{"compound": "perovskite-phase PbTiO3", "system": "(110) epilayer with 0% biaxial strain, sp. gr. P1, pseudocubic a ≤ b", "method": "PBEsol on r2SCAN+rVV10 geometries", "remark": "not checked against measurements", "site-averaged aa component of the Pb Born effective charge tensor [e]": 3.76, "average Born dynamical charge of Pb along b [e]": 3.49, "mean cc component of the Born effective charge tensor of Pb [e]": 3.73, "site-averaged aa component of the Ti Born effective charge tensor [e]": 6.33, "average Born dynamical charge of Ti along b [e]": 5.42, "mean cc component of the Born effective charge tensor of Ti [e]": 5.93}